We ran r2SCAN meta-GGA on orthorhombic CeMn₂Ni₃ [Cmmm] and found that its E_form is -0.25 eV atom⁻¹. When triclinic DyB₂O₄Cl [P1̄] is calculated with r2SCAN+rVV10 (remark: 4f levels left out), the theoretical smallest direct band-gap energy E_g,dir is 5.57 eV. When tetragonal Be₁₀B₃C₂ [I4/mmm] is calculated with r2SCAN meta-GGA, the shear modulus is 154.9 GPa and the E is 355 GPa. We ran r2SCAN meta-GGA on Cs2NbF6 [C2/m] (remark: the magnetic order is undecided) and found that its net magnetization is 0.11 μ_B/atom. When orthorhombic Zn₂MnPCl₃ [Pmm2] is calculated with r2SCAN meta-GGA, the theoretical smallest direct band-gap energy E_g,dir is 0.79 eV. When L12 lanthanum tristannide is calculated with DFT (PBE), the theoretical density is 7.35 g/cm³, the energy relative to competing phases is -22 meV/atom, the cohesive energy E_c is 4.01 eV atom⁻¹ and the electronic density of states at the Fermi level N(E_F) is 0.76 per eV per atom. When cubic MnCrF₃ [Pm3̄m] is calculated with r2SCAN+U, the net magnetization is 0.00 μ_B/atom. When orthorhombic Rb₂Sb₃ [Fmmm] is calculated with r2SCAN+rVV10, the net magnetization is 0.00 μ_B/atom. When tetragonal Cu₂SiO₄ [I4₁/amd] is calculated with r2SCAN meta-GGA, the degree of spin polarisation of a current flowing in the best direction is 0.0 %, the largest altermagnetic band splitting is 0.00 eV, the average altermagnetic (AM) splitting of opposite-spin bands is 0.000 eV and the energy gain of the most stable altermagnetic configuration over the lowest non-altermagnetic one is -8.0 meV per magnetic atom. When orthorhombic potassium cuprate(III) [Cmcm] is calculated with r2SCANh, the theoretical bandgap energy is 2.39 eV. When triclinic LaFeSbO₆ [P1] is calculated with r2SCAN meta-GGA, the max. atomic moment is 3.13 μB, the net magnetization is 0.00 T and the ferromagnetic stabilization energy relative to the lowest competing magnetic order is -1 meV per magnetic atom. When monoclinic FeSbOF₆ [Cc] is calculated with r2SCAN+U, the theoretical density is 3.78 g/cm³ and the energy relative to competing phases is 23 meV/atom.